We ran SevenNet-0 (machine-learned potential) on Sr3Sc2TiO9 (space group No. 164) and found that its lowest optical phonon at the zone centre (negative if imaginary) is -83.63 cm⁻¹.

We ran MACE-MPA-0 (machine-learned potential) on Hf3Ta2SbN6 (space group No. 156) and found that its formation energy is -1.1 eV per atom.

We ran EV93 on Ga6AlP6As (space group No. 160) (remark: doubtful) and found that its mean electron effective mass is 0.33 electron masses.

When Ga5Al3TeSe7 (space group No. 156) (3 GPa) is calculated with TASK, the theoretical smallest direct gap is 1.696 eV.